Calculated properties

[vdW-DF2] In1 Ni5 P1 (P4/mmm, No. 123), neutral Ni vacancy (V_Ni) (12-fold site), 28-atom host supercell, chemical potentials taken from the elemental phases (remark: doubtful: it includes the strain energy of another functional's geometry): defect formation energy = -0.30 eV
[DFT-HSE06] C3 Si2 Ti1 (11-20) (P3m1, No. 156), 4.7-Å-thick slab: computed minimum direct energy gap = 0.517 eV
[DFT-PBEsol] Mg1 Mo1 Pt6 (P4/mmm, No. 123), neutral Pt vacancy (V_Pt) (next to 4 Mo and 8 Pt), 32-atom supercell: electronic density of states near the Fermi level (within about 0.4 eV) = 0.658 states/eV per atom
[PBEsol+DMFT] Ti2Sn (P63/mmc): maximum PM-phase persistent d-shell moment = 0.220 μB, max. d-shell μ_inst = 1.694 μB
[DFT-PBEsol] Co1 Mn1 S3 (010) (P21/m, No. 11), 6.5-Å-thick slab (remark: doubtful): workfunction = 5.30 eV
[DFT-r2SCAN] C7 Hf6 Ti1 (R-3m, No. 166), neutral C self-interstitial (C_i), 42-atom supercell: greatest distance moved by any host atom = 0.438 angstrom
[DFT-PBEsol] Se4 V1 Y1 (I41/a, No. 88): V/N = 24.2 Å3/atom
[r2SCAN+D3(BJ)] 4Hb-TaS2, Mg substituting for Ta (Mg_Ta) (site 1 of 2), 1 of 12 replaced: substitution energy = 0.59 eV
[rev-vdW-DF2] Ga6 Hf1 Sc1 (P4/mmm, No. 123), neutral Sc on the Ga site (Sc_Ga) (next to 8 Ga and 4 Hf), 32-atom host supercell, chemical potentials taken from the elemental phases (remark: doubtful: it includes the strain energy of another functional's geometry): defect formation energy = -0.27 eV
[DFT-r2SCAN] Si11 Sn1 (Pm, No. 6), neutral Si vacancy (V_Si) (site 8 of 11), 24-atom supercell: computed HOMO-LUMO energy gap ΔE_HL = 0.000 eV
[optPBE-vdW] Mo1 S2 Te2 W1 (P21/m, No. 11), I substituting for S (I_S) (next to 3 W), 1 of 8 replaced: substitution energy = 0.84 eV
[PET-OMAD-S (machine-learned potential)] Al4 Cu1 Ru1 (P4/nbm, No. 125) (remark: without LO-TO splitting): highest Γ-point phonon frequency = 356 cm⁻¹